[RPBE] Cu in place of Mo at the coincidence heterointerface of tetragonal MoSi2(110) and N-terminated 2H (wurtzite) AlN(000-1), 0.71 nm² of interface per solute atom, surface cell ratio 4:9, relative rotation 0.1°, residual AlN strain -2.8% / -3.1% (remark: the same calculation in r2SCAN missed its lab check; an idealized interface, with no sites tried inside the AlN; may depend strongly on the coverage; the conductor would break within itself first; the fracture surfaces are metastable; includes a transfer of charge that parted faces wouldn't have): Rice-Wang ΔW_sep per solute, solute retained on the cleaved AlN surface (< 0 embrittling) = -1.87 eV